| crystal | system | theory | closest bonding distance of adsorbate O to surface Nb [Å] |
|---|---|---|---|
| atomic O adsorbed on bare Nb(110) | coverage 0.81 per nm² | vdW-DF2 | 2.08 |